(2×1)-reconstructed Si(100) carrying one Cl on every dimer atom, etch step (*Si)2GeCl2 + HCl(g) → (*Si)GeCl3 + *SiH (HCl breaking the Ge-Si back bond; once the site has reacted with 1 Cl2; Ge in place of the reacting Si atom), 1.18 nm² supercell
functional: HSE06-D3(BJ)//r2SCAN+rVV10 with a CCSD(T) cluster correction
remark: not checked against measurements; includes the strain of a crowded layer
pre-reaction adsorption energy, negative for a bound state: -0.23 eV
E(product) − E(separated reactants): -0.66 eV

amorphous In-Ga-Zn oxide (In:Ga:Zn = 2:3:1), Zn atom (bonded to 5 O at 1.97 to 2.22 Å), defect-free, quenched sample 1
functional: r2SCAN with semicore states
remark: such values missed their lab check; a learned potential made the glass
QCC C_Q for Zn-67: -17.8 MHz

beta-Si<sub>3</sub>N<sub>4</sub>, C replacing Si paired with a missing N atom (C<sub>Si</sub>–v<sub>N</sub>), charge-state-specific ground-state geometry
functional: DFT (r2SCAN)
remark: not checked against measurements
relaxation volume ΔV<sub>rel</sub> of the +1 charge state, Fermi energy at the valence band edge: -10.1 Å3
V<sub>rel</sub> (q = +1, E<sub>F</sub> = CBM): -7.7 Å3
rate of change of the formation energy with equibiaxial tensile strain in (001), charge +1, Fermi level at the top of the valence band: 147 meV/%
rate of change of the formation energy with uniaxial-stress tensile strain along [100], q = +1, Fermi energy at the valence band edge, lowest value over orientations: -46 meV/%
upper limit over orientations of the formation energy vs. tensile strain slope, uniaxial stress along [100], charge +1, Fermi energy at the valence band edge: 181 meV/%

Mg-for-Zn substitution at the (21-30) 180° domain wall of wurtzite-structure ZnO, array of kinks spaced 2.5 cells apart on an IDB*, wall moves as the kinks move, defect of charge 0, wall area 89 Å²/defect
functional: LDA on r2SCAN+rVV10 geometries
remark: not checked against measurements
activation energy for the domain wall to step through the defect (easier direction): 0.523 eV
energy barrier for the domain wall to step through the defect in the harder direction: 0.524 eV
overall migration barrier of the domain wall past the defect in the easier direction: 0.537 eV
E<sub>a</sub> for domain-wall motion past the defect (overall, hard direction): 0.538 eV
clean-wall barrier for an equal wall area: 0.524 eV

Cl on O's site in a stack of amorphous SiO2 between W(110) electrodes with 1.8 more O per nm², 2.2 Å from the electrode's outer plane at interface 1, at a site bonded to 1 Si + 2 W, 8.8×10¹³ per cm²
functional: LAK
remark: one site in one model; the defect moves or rebonds away from this site; only its sign was checked against measurements
ΔSBH for electrons (positive = increase in effective work function): 0.16 eV

the gas-phase dissociation CCl2I2 → CClI2 + Cl
functional: ωB97M-V//ωB97X-D3(BJ)
remark: not checked against measurements
dissociation energy at 0 K: 2.87 eV

an isolated pair of neutral Al and Au atoms, lowest electronic state found, relative to the separate atoms
functional: scalar-relativistic PBE0
remark: not checked against measurements
two-body interaction energy at 0.25 Å separation: 9630.2 eV
two-body interaction energy at 0.3 Å separation: 6169.7 eV
two-body interaction energy at 0.35 Å separation: 4154.6 eV
two-body interaction energy at 0.4 Å separation: 2899.8 eV
two-body interaction energy at 0.45 Å separation: 2068.3 eV
two-body interaction energy at 0.5 Å separation: 1500.2 eV

adsorbed Si atom on SiCl-precovered Mo(110), SiCl precoverage 7.1 × 10¹⁴ cm⁻², supercell area of 1.12 nm²
functional: rev-vdW-DF2
sum of net atomic Bader charges over the adsorbate: -0.07 e
adsorption-induced work function shift Δφ: -0.04 eV
highest unscaled harmonic adsorbate frequency ω<sub>max</sub>: 279 cm^-1

an isolated pair of neutral Mn and Pt atoms, lowest electronic state found, head-on collision, by centre-of-mass energy
functional: scalar-relativistic r2SCAN
remark: not checked against measurements; lacks spin-orbit coupling, which matters here
distance of closest approach r<sub>0</sub> at E = 1 eV: 1.710 Å
distance of closest approach r<sub>0</sub> at E = 3 eV: 1.647 Å
distance of closest approach r<sub>0</sub> at E = 10 eV: 1.508 Å
distance of closest approach r<sub>0</sub> at E = 30 eV: 1.316 Å
distance of closest approach r<sub>0</sub> at E = 100 eV: 1.074 Å

InGaZnO<sub>4</sub> [P2/m], P replacing O (P<sub>O</sub>), cation-ordered structure, O site coordinated by 3 In + 1 Zn (mean distance 2.12 Å), total magnetic moment 1 μB for q = +6 and 0 μB for q = +5
functional: hybrid DFT (HSE06)
remark: it has rearranged away from the named sites; one charge is never the lowest (negative U); an unsure charge correction; from an extrapolated curve; such barriers missed their lab check, and real ones can be far lower
electron capture barrier E<sub>b</sub> (classical, CCD, initial charge state q = +6): 1.15 eV

Rh(acac)3 adsorbed on Rh(111) precovered with 3.8 CO per nm², 1.57 nm² cell, acac: acetylacetonate
functional: rev-vdW-DF2
closest C(ads)–Rh(surf) contact: 2.17 Å
closest O(ads)–Rh(surf) contact: 2.02 Å
maximum C–C bond distance in the adsorbate: 1.51 Å
longest Rh-O bond length in the adsorbate: 2.08 Å
longest C-O bond length in the adsorbate: 1.40 Å

carbon incorporated at one Si lattice site 5.3 Å beneath the ZrSi<sub>2</sub>(021) surface (Si-terminated), axes c < a < b
functional: RPBE on rescaled rev-vdW-DF2 geometries
remark: the same calculation in rev-vdW-DF2 missed its lab check on pure metals
E<sub>sub</sub> (C from CH<sub>4</sub>(g) − 2 H<sub>2</sub>(g), Si to Si(s)): 4.63 eV